Calculated properties

* cubic carbon (Fd-3m), (111) face, H-passivated thin film, t = 18.6 Å: HSE06@PBE computed Eg 3.26 eV; vs observed: bulk C (diamond, Fd-3m): band gap 5.5 eV (298 K)